Simulation summary

Within r2SCAN+rVV10, a free-standing (001) film of 6 cation layers cut from monoclinic (P21/c) HfO2 (2×1 cell, bare, doped with 2 Nd for Hf and 1 O vacancy per 53 Å² cell, dopants in the outermost cation layer) (remark: not checked against measurements; includes a lasting rearrangement of the host) is found to have a mean change on doping in the bond vectors of cation layer 1, counted from the face near the dopants of 0.85 Å, a mean change on doping in the bond vectors of cation layer 2, counted from the face near the dopants of 0.21 Å, a mean change on doping in the bond vectors of cation layer 3, counted from the face near the dopants of 0.09 Å, a mean change on doping in the bond vectors of cation layer 4, counted from the face near the dopants of 0.04 Å, a mean change on doping in the bond vectors of cation layer 5, counted from the face near the dopants of 0.03 Å and a mean change on doping in the bond vectors of cation layer 6, counted from the face near the dopants of 0.02 Å.